Computed values

Within DFT (r2SCAN), Zr5Zn (P-62m) is found to have a formation energy from the elements of -0.02 eV per atom.
Within DFT (r2SCAN), the palladium copper antimonide PdCu4Sb (#216) is found to have a unit-cell parameter a of 6.917 angstrom, a crystallographic density D_x of 9.683 g/cm^3 and an average distance from each atom to its closest neighbor of 2.579 angstrom.
Sc2GeSe (#166) (using the Sc2GeS cell parameters) was studied in DFT (PBEsol), where its density of electronic states g(E) within roughly 0.2 eV on either side of the Fermi level equals 0.266 states/eV per atom, its mean magnitude of the group velocity on the Fermi surface equals 5.062 10⁵ m/s, its ħω_p (directional average) equals 3.165 eV, its ħω_p,ab equals 3.381 eV, its ω_p ∥ c equals 2.681 eV and its ρ_0λ averaged over transport directions equals 27.60 10⁻¹⁶ Ω m².
Within DFT (PBEsol), ordered AgCdI1.5Cl1.5 (#8) is found to have an avg. distance from Cl to its 3 NNs of 2.653 angstrom and an avg. distance from I to its 3 NNs of 2.851 angstrom.
Hg4Mg2Se5Te (#156) was studied in DFT (r2SCAN), where its mean atomic volume equals 29.5 Å³/atom.
ordered Mg0.2Hg0.2Zn0.6S (#160) was studied in hybrid DFT (HSE06), where its calculated smallest valence-to-conduction band gap at the same k-point equals 1.990 eV.
Within PET-MAD-S 1.6 (machine-learned potential), the strontium yttrium copper selenide SrYCuSe3 (#63) (remark: without LO-TO splitting) is found to have a highest-frequency Γ mode without LO–TO splitting of 214 cm⁻¹.
ordered Mg0.5Hg0.25Zn0.25Se (#115) was studied in PET-MAD-S 1.6 (machine-learned potential), where its formation energy from the elements equals -1.00 eV per atom.
Within DFT (PBEsol), Cd2HgZn3Te6 (P3m1) is found to have an elastic-constant Debye temperature T_D of 179.6 K.
B2AsSb (#115) was studied in DFT (PBEsol), where its elastic-constant Debye temperature T_D equals 549.2 K.
Within DFT (PBEsol), Nb8Mn intermetallic (#139) (remark: without LO-TO splitting) is found to have a highest-frequency Γ mode without LO–TO splitting of 229 cm⁻¹.
AlB4N5 (#119) (uniaxial [110] strain of -1%) was studied in hybrid DFT (HSE06), where its calculated smallest valence-to-conduction band gap at the same k-point equals 5.113 eV.
Within MACE-MPA-0 (machine-learned potential), Ti6Al3C2N (Cm) (+1.2% biaxial strain in the (010) plane) (remark: without LO-TO splitting) is found to have a highest-frequency Γ mode without LO–TO splitting of 632 cm⁻¹.
Within HSE12+SOC, CaF2-type NiSi2 (remark: without LO-TO splitting) is found to have a highest-frequency Γ mode without LO–TO splitting of 343 cm⁻¹.
Within DFT (r2SCAN), Ga3Ir3TiHf2Mg3 (#44) is found to have a formation energy from the elements of -0.62 eV per atom.
ZnTl2SiTe4 (#121) was studied in DFT (PBEsol), where its elastic modulus C44 equals 17.02 GPa, its isotropic Poisson ratio (VRH) equals 0.276, its longitudinal sound velocity v_l (polycrystalline) equals 2.601 km s⁻¹, its transverse sound velocity v_t of the polycrystalline aggregate equals 1.447 km s⁻¹ and its elastic-constant Debye temperature T_D equals 156.0 K.
AlIn3P2AsSb (P1) was studied in hybrid DFT (HSE06), where its max. Γ phonon freq. (computed cell) equals 407.5 cm⁻¹ and its energy of mixing ΔE_mix (reference states: In4P2AsSb and Al4P2AsSb, both in space group I-4) equals 3.243 meV/atom.
ZnZr4C2Sb (#187) was studied in DFT (PBEsol), where its formation energy from the elements equals -0.72 eV per atom.
Within PET-OMat-S (machine-learned potential), the cesium potassium lithium antimonide CsKLiSb (#160) is found to have a Hill-averaged shear modulus G_H of 3.50 GPa, a polycrystalline Young's modulus (Hill) of 8.88 GPa, an elastic modulus C11 of 21.07 GPa, an elastic modulus C12 of 8.02 GPa, an elastic modulus C13 of 4.11 GPa and an elastic modulus C33 of 3.98 GPa.
AgCdSn intermetallic (#107) was studied in PET-MAD-S 1.6 (machine-learned potential), where its mean atomic volume equals 21.7 Å³/atom.
Within rVV10, the indium gallium fluoride In2GaF5 (#107) (uniaxial [110] strain of +2%) is found to have a mean atomic volume of 19.9 Å³/atom.
Ca3SeO6 (#148) was studied in DFT (PBEsol), where its softest optical mode frequency at q = 0 (negative if unstable) equals 131.3 cm⁻¹, its direction-averaged optical dielectric constant equals 3.901, its directionally averaged lattice thermal conductivity κ_L at 300 K equals 2.471 W/(m K), its basal-plane (⊥ c) lattice thermal conductivity at T = 300 K equals 2.558 W/(m K), its c-axis lattice thermal conductivity at 300 K equals 2.296 W/(m K) and its isotropic average of the lattice thermal conductivity tensor at 300 K in the absence of isotopic disorder equals 2.478 W/(m K).
CaSWO6 (#143) was studied in DFT (r2SCAN) (remark: without LO-TO splitting), where its highest-frequency Γ mode without LO–TO splitting equals 1003 cm⁻¹.
Within DFT-LDA, L12 MnNi3 (Pm-3m) is found to have a density of electronic states g(E) within roughly 0.2 eV on either side of the Fermi level of 1.051 states/eV per atom, a mean magnitude of the group velocity on the Fermi surface of 2.595 10⁵ m/s, a spin polarization near E_F of 0.90 % and a largest atomic spin magnetic moment of 3.391 μ_B. As measured, MnNi3 (Pm-3m) has an ordered moment of 3.2 μB (for Mn, ordered alloy).